Within B2GP-PLYP-D3(BJ)//ωB97X-D3(BJ), the gas-phase dissociative electron attachment e⁻ + HfH(NMe2)3 → Hf(NMe2)3⁻ + H (remark: not checked against measurements) is found to have a thermochemical threshold energy at 0 K of 3.30 eV.
Within r2SCAN with HSE06 band edges, an yttrium-on-titanium substitution in tetragonal perovskite BaTiO₃ (remark: the perfect host is probably unstable at 0 K; a further charge may be stable; this method missed its lab check) is found to have a highest stable charge of 0.00 e and a lowest stable charge of -1 e.
Within rev-vdW-DF2, CH₃C(C)OH* dissociation to CH₃C(C)O* + H* at the (111) surface of iridium (remark: not checked against measurements) is found to have a reaction energy (each species adsorbed separately) of 0.22 eV.
Within optB88-vdW//rev-vdW-DF2, SiH₃SiH₂SiH₂(ads) → SiH₂SiH₂(ads) + SiH₃(ads) on RhSi(011) with Si termination, MnP structure type, axes b < a < c (remark: the same calculation in rev-vdW-DF2 missed its lab check) is found to have an activation barrier from the adsorbed reactant of 0.60 eV.
Within ωB97M-V//ωB97X-D3(BJ), the gas-phase dissociative electron attachment e⁻ + PMe2(NEt2) → PMe2 + NEt2⁻ (remark: not checked against measurements) is found to have a thermochemical threshold energy at 0 K of 2.29 eV.
Within r2SCAN on HSE06 geometries, Al on Si's site next to As on Si's site in alpha-quartz SiO2 in P3221 (charge -1, spin 1/2, about C1 symmetry, nucleus: O with 1 Si at 1.61 Å and 1 As at 1.84 Å, 1.84 Å from the atom with the most spin) (remark: this charge is never the stable one) is found to have a quadrupole coupling eQVzz/h of ¹⁷O of -5.58 MHz and a net spin on the atom (in its Voronoi cell) of 0.218 electrons.
The reaction O-H* + Hf(OtBu)4 → O-Hf(OtBu)3* + tBuOH (Hf(OtBu)4 = tetrakis(tert-butoxo)hafnium) on amorphous WO₃, OH coverage 4.1 nm⁻² (native WOx model) (10 Pa gas pressure, 1.46 nm² cell) was studied in transition-state theory on HSE06-D3(BJ)//r2SCAN+rVV10 (remark: r2SCAN+rVV10 missed its lab check on sticking probabilities; an upper limit; no saddle was found; one patch of a glass that a learned potential made), where its log10 of the net rate per site in s⁻¹, ignoring competing reactions (150 °C) equals 4.1, its log10 of the net rate per site in s⁻¹, ignoring competing reactions (250 °C) equals 4.0, its log10 of the net rate per site in s⁻¹, ignoring competing reactions (350 °C) equals 4.0 and its log10 of the net rate per site in s⁻¹, ignoring competing reactions (450 °C) equals 4.0.
a neutral Si atom interacting with a neutral I atom in vacuum (lowest electronic state found, head-on collision, vs. center-of-mass energy) was studied in scalar-relativistic ωB97M-V (remark: not checked against measurements), where its distance of closest approach (at 1 eV) equals 1.869 Å, its distance of closest approach (at 3 eV) equals 1.791 Å, its distance of closest approach (at 10 eV) equals 1.624 Å, its distance of closest approach (at 30 eV) equals 1.393 Å, its distance of closest approach (at 100 eV) equals 1.076 Å and its distance of closest approach (at 300 eV) equals 0.808 Å.
Within LAK on r2SCAN geometries, an O atom (bonded to 1 In and 2 Ga; 3.18 Å from the defect) at an O vacancy holding one H (charge -1; as H on metal; the missing O was bonded to 1 In and 2 Ga; nearest metals Ga at 1.9 Å, Ga at 2.1 Å, In at 2.2 Å, In at 3.5 Å and Ga at 3.7 Å) in a-InGaO (In:Ga = 1:1) (remark: such values missed their lab check; a learned potential made the glass; metals trap two of the electrons, and in HSE06 such forms are almost never as stable as charge +1) is found to have a quadrupole coupling C_Q of ¹⁷O of 4.19 MHz.
Within r2SCAN meta-GGA, a vacancy of Hf in HfSiO4 in I41/amd (net spin 1 μB at charge -1 and 0 μB at charge -2) (remark: one charge is never the lowest (negative U); such values missed their lab check) is found to have an effective phonon energy (charge -1, along the -1/-2 configuration coordinate) of 28 meV, a relaxation energy (charge -2, from the geometry of charge -1) of 0.86 eV, a Huang Rhys factor (charge -2, from the geometry of charge -1) of 18, an effective phonon energy (charge -2, along the -1/-2 configuration coordinate) of 38 meV and an emission width at 0 K (electron capture at charge -1) of 0.54 eV.
Within B2GP-PLYP-D3(BJ)//ωB97X-D3(BJ), the electron-induced fragmentation of a free Ru(CO) molecule into a singly charged ruthenium cation, neutral CO and 2 outgoing electrons (remark: not checked against measurements; an atom's spin-orbit lowering may be too small) is found to have a thermochemical threshold energy at 0 K of 9.32 eV.
Within PBE0-D3(BJ), the gas-phase reaction TiMe2 → TiMe + Me is found to have a Ti-C distance to the leaving ligand in the reactant of 2.095 Å, a total Wiberg-Mayer bond order to the leaving ligand of 0.84, a relaxed force constant of the bond that breaks of 171 N/m, a Bader charge on the leaving ligand in the reactant of -0.58 e and an electronic dissociation energy to unrelaxed fragments of 299 kJ/mol.
A phosphorus-on-niobium substitution in ferroelectric LiNbO₃ in R3c, rhombohedral was studied in G₀W₀@r2SCAN + r2SCAN relaxation energies (remark: the host's gap is unsure; the carriers probably lie mostly on the host's atoms; not converged with the cell's size; not checked against measurements), where its transition level above valence band (+4/+2) equals 1.57 eV and its transition level above valence band (+2/0) equals 1.74 eV.
Within ωB97M-V//PBE0-D3(BJ), the gas-phase reaction ReF6 + NH3 → ReF5(NH2) + HF (remark: not checked against measurements; spin-orbit coupling is treated only roughly) is found to have a reaction enthalpy at 298 K of -17.9 kJ/mol, a Gibbs energy of reaction at 298 K and 1 bar of -17 kJ/mol, a Gibbs energy of reaction at 500 K and 1 bar of -16 kJ/mol and a Gibbs energy of reaction at 700 K and 1 bar of -16 kJ/mol.
Within HSE06 on r2SCAN+rVV10 geometries, monoclinic (P21/c) HfO₂ with La on 12.5% and Ce on 6.25% of cation sites and compensating vacancies on 3.12% of O sites (stress-free, Hf₂₆La₄Ce₂O₆₂ SQS supercell, one configuration) (remark: not checked against measurements; the polar phase is strongly distorted) is found to have an energy relative to the polar Pca21 phase of 18.2 meV per formula unit.
Mo(CO)6 adsorbed on a full inhibitor layer of butyl(dimethylamino)dimethylsilane (bound by SiMe2(nBu)(NMe2) + H* → SiC6H15* + C2H7N; 2.7 per nm²) on amorphous Al₂O₃ film surface with an areal OH density of 7.2/nm² (supercell area of 1.11 nm²) was studied in r2SCAN+rVV10 (remark: not checked against measurements; one patch of a glass that a learned potential made; the slab has a lower form), where its molecular adsorption energy (negative if bound) equals -0.48 eV.
A molybdenum-on-aluminum substitution in zincblende AlP (charge state +1, 2 unpaired electrons, free-carrier scattering neglected, defect concentration 1 × 10²⁰ cm⁻³) was studied in HSE06 (partly with r2SCAN force constants) + T-matrix and Boltzmann transport (remark: the same calculation in r2SCAN missed its lab check on dopants that give free carriers; leaves out scattering by the defect's spin or reorientation), where its mean phonon-defect scattering rate from the mass change alone (1 THz) equals 0.26 ns⁻¹, its mean phonon-defect scattering rate from the mass change alone (1.5 THz) equals 1.9 ns⁻¹, its mean phonon-defect scattering rate from the mass change alone (2 THz) equals 11 ns⁻¹, its mean phonon-defect scattering rate from the mass change alone (3 THz) equals 190 ns⁻¹, its mean phonon-defect scattering rate from the mass change alone (4 THz) equals 72 ns⁻¹ and its mean phonon-defect scattering rate from the mass change alone (6 THz) equals 49 ns⁻¹.
Within transition-state theory with Eckart tunneling on PBE0-D3(BJ)//ωB97X-D3(BJ), the gas-phase reaction Hf(CH3O)(MeCp)2(CH3) + Si(NH2)4 → Hf(NHSi(NH2)3)(CH3O)(MeCp)2 + CH4 (second reactant: a molecular model of an amino group; surface modeled: silicon nitride) (remark: not checked against measurements) is found to have a log10 of the rate constant in cm³ molecule⁻¹ s⁻¹ (100 °C, high-pressure limit) of -26.1, a log10 of the rate constant in cm³ molecule⁻¹ s⁻¹ (200 °C, high-pressure limit) of -24.1, a log10 of the rate constant in cm³ molecule⁻¹ s⁻¹ (300 °C, high-pressure limit) of -22.8 and a log10 of the rate constant in cm³ molecule⁻¹ s⁻¹ (400 °C, high-pressure limit) of -21.8.
Within HSE06 ΔSCF on r2SCAN+rVV10 geometries, a surface Hf atom (bonded to 6 O, and to O of the adsorbate; 1.6 Å below the adsorbate-free surface's top heavy atom) beside intact adsorbed acetic acid on aminated (001)-oriented monoclinic HfO₂ with surface densities of 3.8 nm⁻² for bridging NH₂ and 3.8 nm⁻² for bridging OH (adsorbed at an areal density of 0.95/nm²) (remark: its lab check passed, but had no case like this; the surface is metastable, as it has a lower form; at best metastable, as a reacted form is lower; a bond of the surface opens; less sure for a transition metal in a compound) is found to have a core-level Hf 4f7/2 binding-energy shift (relative to the substrate's own line) of 0.18 eV.
Within HSE06 on r2SCAN geometries, an O atom (bonded to 2 In and 2 Zn; 3.80 Å from the defect) at an O vacancy holding two H (charge +2; as one H on metal and a hydroxyl; the missing O was bonded to 2 In, 1 Ga and 1 Zn; nearest metals Ga at 1.9 Å, Zn at 2.1 Å, In at 2.3 Å, In at 2.5 Å and Zn at 3.3 Å) in a-InGaZnO₄ model prepared by cooling at 3 K/ps (remark: such values missed their lab check; a learned potential made the glass) is found to have a quadrupole coupling C_Q of ¹⁷O of -3.23 MHz.
the gas-phase dissociative electron attachment e⁻ + Hdmamp → dmamp⁻ + H (parent molecule: 1-dimethylamino-2-methyl-2-propanol, dmamp: 1-dimethylamino-2-methyl-2-propoxyl radical) was studied in B2GP-PLYP-D3(BJ)//ωB97X-D3(BJ) (remark: not checked against measurements), where its thermochemical threshold energy at 0 K equals 2.45 eV.
the gas-phase dissociation GaCl(NMe3)⁻ → Ga(NMe3) + Cl⁻ was studied in ωB97M-V//ωB97X-D3(BJ) (remark: not checked against measurements; more diffuse functions might bind the anion more; the ion is at best metastable; a dipole-bound anion wouldn't show in this basis), where its dissociation energy at 0 K equals 1.16 eV.
Mg on Ru's site at the top of the slip by 1/3[1-100] on (0001) in Ru in P63/mmc was studied in r2SCAN meta-GGA, where its Bader charge of Mg (on the site nearest the fault plane) equals 1.59 e, its distance from Mg to its nearest atom (on the site nearest the fault plane) equals 2.658 Å, its Bader charge of Mg (far from the fault) equals 1.60 e, its distance from Mg to its nearest atom (far from the fault) equals 2.693 Å and its relaxation volume (far from the fault) equals 2.3 Å³.
Within transition-state theory on optB88-vdW//r2SCAN+rVV10, the reaction benzotriazole → C6H4N3* + H* (by C-H scission) on bare W(110) surface (10 Pa gas pressure, 1.13 nm² cell) (remark: r2SCAN+rVV10 missed its lab check on sticking probabilities; assumes that the H is carried off; with estimated vibrations) is found to have a log10 of the net rate per site in s⁻¹, ignoring competing reactions (150 °C) of 4.3, a log10 of the net rate per site in s⁻¹, ignoring competing reactions (250 °C) of 4.3, a log10 of the net rate per site in s⁻¹, ignoring competing reactions (350 °C) of 4.3 and a log10 of the net rate per site in s⁻¹, ignoring competing reactions (450 °C) of 4.3.